{"formula": "tetragonal Sr4CdTl3", "sg": "I4/mmm, no. 139", "xc": "r2SCAN+rVV10", "magnetization M [μB/atom]": 0.00}
{"formula": "rhombohedral Ba3SrMg2Te2O12", "sg": "R3m, no. 160", "xc": "DFT-r2SCAN", "magnetization M [μB/atom]": 0.00}
{"formula": "tetragonal diplatinum silicide (Pt2Si)", "sg": "I4/mmm, no. 139", "xc": "DFT-r2SCAN", "magnetization M [μB/atom]": 0.00}
{"formula": "BaLa4Ti4O15", "sg": "P3c1", "xc": "HSEsol", "magnetization M [μB/atom]": 0.00}
{"formula": "orthorhombic ordered Mg0.25Zn0.75O", "sg": "Pmn2_1, no. 31", "xc": "DFT-r2SCAN", "magnetization M [μB/atom]": 0.00}
{"formula": "monoclinic RbLiTiF6", "sg": "P2_1/c, no. 14", "xc": "DFT-r2SCAN", "magnetization M [μB/atom]": 0.00}
{"formula": "KNaPtTe2", "sg": "Cmc21", "xc": "r2SCAN+rVV10", "magnetization M [μB/atom]": 0.00}
{"formula": "cubic Y12Ni6Zn", "sg": "Im-3, no. 204", "xc": "DFT-r2SCAN", "remark": "the magnetic order is undecided", "magnetization M [μB/atom]": 0.10}
{"formula": "rhombohedral Ga3Se", "sg": "R-3m, no. 166", "xc": "r2SCAN+rVV10", "magnetization M [μB/atom]": 0.00}
{"formula": "trigonal Zn2TaN3", "sg": "P31m, no. 157", "xc": "DFT-HSE06", "magnetization M [μB/atom]": 0.00}
{"formula": "ZrV2O4", "sg": "Cmmm", "xc": "r2SCAN+U", "magnetization M [μB/atom]": 0.00}
{"formula": "LiBiSnTe3", "sg": "Imm2", "xc": "r2SCAN+rVV10", "magnetization M [μB/atom]": 0.00}